Compound & Symmetry & Case & Method & Remark & Result \\
\hline
amorphous SiO2 with 4.1 OH per nm² & - & etch step (*O)2Si(OH)2 + HF(g) → (*O)2SiF(OH) + H2O(g) (HF replacing OH), at a site where one Si atom starts bonded to O at 1.60, O at 1.63, O at 1.64, O at 1.64 Å, 1.45 nm² cell & ωB97M-V//r²SCAN+rVV10 with a CCSD(T) cluster correction & r2SCAN+rVV10 missed its lab check on barriers; one patch of a glass that a learned potential made; one site of one small amorphous model; the surface is metastable, as it has a lower form & activation barrier (from the adsorbed state) 1.17 eV \\
Ir(hfac)(CO)2 adsorbed on Ir(211) precovered with 5.5 CH3 per nm² & - & 1.82 nm² cell, hfac: hexafluoroacetylacetonate & r²SCAN+rVV10//rev-vdW-DF2 & the same calculation in rev-vdW-DF2 missed its lab check on clean surfaces & adsorption energy (negative if bound) -3.39 eV \\
the gas-phase protolysis Si(OCH3)3(OH) + H2O → Si(OCH3)2(OH)2 + CH3OH & - & - & PW6B95-D3(BJ)//ωB97X-D3(BJ) & - & reaction enthalpy at 298 K 2.3 kJ/mol \\
a-InGaZnO (In:Ga:Zn = 2:3:1) & - & Zn atom (neighbours O at 1.95, 1.96, 1.99 and 2.05 Å; nearest metal Ga at 2.99 Å), melt-quench model no. 7, without defects & r²SCAN & not checked against measurements; a learned potential made the glass & initial-state Zn 1s binding-energy shift (relative to its element's mean in the defect-free film) 0.00 eV \\
Si(SiH₃)₃-Br + HF₂⁻ (Si-Br cleavage in water, cluster model of halogen-etched Si) & - & associative pathway, 2 additional explicit waters, etchant concentration 1 mol/L & r²SCAN-D4/SMD//B3LYP-D4 & this method missed its lab check; no saddle was found, so a constrained structure stands in for it & Gibbs energy of the first transition state relative to the separated reactants (Si-F forms, 25 °C) 29.5 kJ/mol; Gibbs energy of the second transition state relative to the separated reactants (Si-Br breaks, 25 °C) -11.4 kJ/mol \\
OsSi & Pm-3m & free-standing 1.15 nm diameter [100] nanowire, 24 atoms per repeat, as Os12Si12 & RPBE on rescaled r²SCAN geometries & this method missed its lab check on elements' work functions; run without spin, though it may be magnetic & work function 4.70 eV \\
α-AlF3(01-12) with one added AlF3 unit & - & reaction Al(acnac)3* → Al(acnac)3(g) (acnac = 4-iminopent-2-en-2-olate) at the added Al atom (originally bonded to 5 F), 1.92 nm² cell & ωB97M-V//r²SCAN+rVV10 & not checked against measurements; a state may be metastable; crowded by its periodic images & desorption energy of the etch product 4.55 eV \\
beta-Si₃N₄ & - & substitutional carbon on the silicon site next to substitutional germanium on the silicon site, charge +1, spin 1/2, about C1 symmetry, nucleus: N with 2 Si at 1.73 to 1.74 Å and 1 Ge at 1.82 Å, 2.74 Å from the atom with the most spin & PBEsol on HSE06 geometries & - & isotropic ¹⁴N hyperfine coupling a 7.24 MHz; axial ¹⁴N hyperfine coupling b (A∥ = a + 2b) 6.05 MHz; quadrupole coupling eQVzz/h of ¹⁴N -1.87 MHz; net spin on the atom (in its Voronoi cell) 0.114 electrons \\
H interstitial in amorphous In-W-Zn-O (In:W:Zn = 3:1:2) & - & simulation cell of 155 atoms, sample ID 4 & HSE06 + transition-state theory with r²SCAN prefactors & a learned potential made the glass; the activation energy is too high, to judge by measurements on In-Ga-Zn oxides & log10 of the defect's diffusivity in cm²/s (charge +1, at 100 °C) -22.3; log10 of the defect's diffusivity in cm²/s (charge +1, at 200 °C) -18.0; log10 of the defect's diffusivity in cm²/s (charge +1, at 300 °C) -15.3; log10 of the defect's diffusivity in cm²/s (charge +1, at 400 °C) -13.3 \\
oxygen in place of carbon close to where SiO₂ meets the polar surfaces of the 4H polytype of SiC & - & SiO₂ on C-face 4H-SiC(0001̄), interface 2, 3.6 Å deep in the 4H-SiC, site with 4 Si neighbours & r²SCAN & one site in one model; a metastable level in HSE06; the same calculation in HSE06 missed its lab check & transition level above valence band of 4H-SiC (+2/+1) 1.08 eV; transition level above valence band of 4H-SiC (+1/0) 0.87 eV \\
CHCCCH adsorbed on Rh(100) & - & - & optB88-vdW//rev-vdW-DF2 & the same calculation in rev-vdW-DF2 missed its lab check on binding energies & harmonic free energy of adsorption at 10 Pa (200 °C) -3.41 eV; harmonic free energy of adsorption at 10 Pa (300 °C) -3.12 eV; harmonic free energy of adsorption at 10 Pa (400 °C) -2.84 eV \\
hydroxylated m-HfO₂(1̄11) with 2.3 terminal and 2.3 bridging OH groups per nm² & - & band of the bend of CH bonded to two C and Ru (mixed with the C-C stretch of CH bonded to two C and Ru; the highest in wavenumber of 6 such; 2 modes per cell) at the reacting site after the step O-H* + RuCp2 → O-Ru(C5H5)* + CpH, A_cell = 1.3 nm² & rev-vdW-DF2 & not checked against measurements; the product may have lower forms & infrared intensity (per cell, field normal to the surface) 0.2 km/mol \\
amorphous oxide of Ga and Zn in the atomic ratio 1:1 & - & Ga atom (bonded to 4 O at 1.84 to 1.91 Å) (the higher in coupling of 2 such), melt-quench model no. 8, without defects & r²SCAN & such values missed their lab check; a learned potential made the glass & quadrupole coupling C_Q of ⁷¹Ga 10.3 MHz; field-gradient asymmetry η 0.43 \\
the product complex of the gas-phase ligand exchange Cu(P(CH3)3)(acac) + SiH2Cl2 → Cu(P(CH3)3)Cl + SiH2ClOC(CH3)(CHC(CH3)(O)) & - & singlet; acac: acetylacetonate & PW6B95-D3(BJ)//ωB97X-D3(BJ) & not checked against measurements & enthalpy at 298 K relative to the separated reactants -97.4 kJ/mol \\
Zn₂SnO₄ (P₄₁₂₂) with a 1.56% H fraction on the O sublattice (7.7×10²⁰ cm⁻³) & - & periodic array of neutral dopants, site beside 3 Zn and 1 Sn, at the undoped r2SCAN lattice, site symmetry 1, no SOC & TASK on r²SCAN geometries & the same calculation in HSE06 missed its lab check & calculated change in the band gap on doping (between the host-like band edges) 0.090 eV \\
amorphous Ga-Zn oxide (Ga:Zn = 5:1) & - & O atom (bonded to 2 Ga and 1 Zn; 3.53 Å from the defect) at interstitial H (charge -1; as H on metal; nearest metals Ga at 1.6 Å, Ga at 2.3 Å, Ga at 2.8 Å, Ga at 2.9 Å and Zn at 3.0 Å) & LAK on r²SCAN geometries & such values missed their lab check; a learned potential made the glass; usually not the lowest form at this charge & quadrupole coupling C_Q of ¹⁷O 5.23 MHz \\